formula & system & method & remark & E_elec(products) − E_elec(reactants) [eV] & reaction free energy ΔG(T = 200 °C, p_i = 1 bar for each gas) [eV] & reaction free energy ΔG(T = 300 °C, p_i = 1 bar for each gas) [eV] & reaction free energy ΔG(T = 400 °C, p_i = 1 bar for each gas) [eV] \\
\hline
reaction Co(tmeda)Cl2(g) + CH3CH2OH(g) → Co(s) + tmeda(g) + CH3CHO(g) + 2 HCl(g) & tmeda: tetramethylethylenediamine & optB88-vdW//rev-vdW-DF2 & this method missed its lab check, putting depositions too far uphill & 1.73 & 0.04 & -0.24 & -0.52 \\
overall reaction W(CH₃)₆(g) + NH₃(g) = W(s) + HCN(g) + 5CH₄(g) & - & r2SCAN+rVV10//rev-vdW-DF2 & this method missed its lab check, putting depositions too far uphill & -3.91 & -6.53 & -7.04 & -7.53 \\
reaction Ni(iPr-amd)2(g) + 2 SiH3N(CH3)2(g) → NiSi2(s) + 7 C2H4(g) + 6 HCN(g) + 9 H2(g) & iPr-amd: N,N'-diisopropylacetamidinate & r2SCAN+rVV10//rev-vdW-DF2 & this method missed its lab check, putting depositions too far uphill & 17.84 & 2.26 & -0.47 & -3.20 \\
reaction Ru(C6H6)(tmm)(g) + 10 HCHO(g) → Ru(s) + 5 C2H2(g) + 10 CO(g) + 11 H2(g) & tmm: trimethylenemethane & r2SCAN+rVV10//rev-vdW-DF2 & this method missed its lab check, putting depositions too far uphill & 15.53 & 3.30 & 1.24 & -0.84 \\
reaction Pt(MeCp)(CH3)3(g) + 26 H2O2(g) → Pt(s) + 9 CO2(g) + 34 H2O(g) & - & RPBE//rev-vdW-DF2 & this method missed its lab check, putting depositions too far uphill & -83.35 & -93.93 & -96.03 & -98.07 \\
reaction 20 Mo(s) + MoCp2Cl2(g) → MoCl2(s) + 10 Mo2C(s) + 5 H2(g) & - & r2SCAN+rVV10//rev-vdW-DF2 & this method missed its lab check, putting depositions too far uphill & -6.67 & -10.02 & -10.44 & -10.88 \\
reaction Ni(CH2CHCH2)Cp(g) + 16 N2O(g) → Ni(s) + 8 CO2(g) + 5 H2(g) + 16 N2(g) & - & RPBE//rev-vdW-DF2 & this method missed its lab check, putting depositions too far uphill & -38.57 & -47.97 & -49.61 & -51.30 \\
the reaction CoH(PF3)4(g) + 2 SiCl4(g) + 7/2 H2(g) → CoSi2(s) + 4 PF3(g) + 8 HCl(g) & - & rev-vdW-DF2 & this method missed its lab check, putting depositions too far uphill & 6.61 & 2.12 & 1.25 & 0.38 \\
reaction MoF5(g) + 17/8 Si2H6(g) → MoSi2(s) + 1/4 SiF4(g) + 2 SiF2(g) + 51/8 H2(g) & - & rev-vdW-DF2 & this method missed its lab check, putting depositions too far uphill & -4.90 & -7.97 & -8.54 & -9.12 \\
reaction 2 ZrCp2Cl2(g) + 6 H2(g) + 2 SiH4(g) → ZrSi2(s) + ZrCl4(g) + 10 C2H4(g) & - & RPBE//rev-vdW-DF2 & this method missed its lab check, putting depositions too far uphill & 0.31 & -0.68 & -1.11 & -1.52 \\
balanced reaction 4 TiF₄ + 6 SiH₂I₂ → TiSi₂ + 3 TiI₄ + 4 SiF₄ + 6 H₂ (solid TiSi₂, all other species gaseous) & - & r2SCAN+rVV10//rev-vdW-DF2 & this method missed its lab check, putting depositions too far uphill & -6.28 & -6.92 & -7.04 & -7.18 \\
reaction Ir(cod)Cp(g) + 23/5 N2H4(g) → Ir(s) + 46/5 HCN(g) + 11/2 H2(g) + 19/5 CH4(g) & cod: 1,5-cyclooctadiene & r2SCAN+rVV10//rev-vdW-DF2 & this method missed its lab check, putting depositions too far uphill & 7.51 & -3.97 & -5.91 & -7.86 \\
the reaction 4 Al(CH3CH(CH2)CH3)3(g) + 9/2 [Cu(Me-amd)]2(g) → Cu9Al4(s) + 9 HMe-amd(g) + 12 CH3C(CH2)CH3(g) + 3/2 H2(g) & HMe-amd: N,N'-dimethylacetamidine, Me-amd: N,N'-dimethylacetamidinate & rev-vdW-DF2 & this method missed its lab check, putting depositions too far uphill & -0.70 & -12.86 & -15.20 & -17.53 \\
reaction Cu(hfac)(vtms)(g) + 8/3 NH3(g) → Cu(s) + vtms(g) + 3/2 C2H2(g) + 2 CO(g) + 4/3 N2(g) + 6 HF(g) & hfac: hexafluoroacetylacetonate, vtms: vinyltrimethylsilane, SiC5H12 & RPBE//rev-vdW-DF2 & this method missed its lab check, putting depositions too far uphill & 2.94 & -3.82 & -5.08 & -6.35 \\
5 Ti(C₆H₆)₂ + 6 Si₂Cl₆ → Ti₅Si₃ + 10 C₆H₆ + 9 SiCl₄ (Ti₅Si₃ solid, all other species gaseous) & - & r2SCAN+rVV10//rev-vdW-DF2 & this method missed its lab check, putting depositions too far uphill & -6.47 & -11.28 & -12.25 & -13.19 \\